gaseous CoCl2(NMe3) (name: dichloro(trimethylamine)cobalt) was studied in G0W0@ωB97X-D3(BJ)//ωB97X-D3(BJ) (remark: not checked against measurements), where its binding energy of occupied level 31, counted from the highest, with levels of like energy grouped equals 30.1 eV.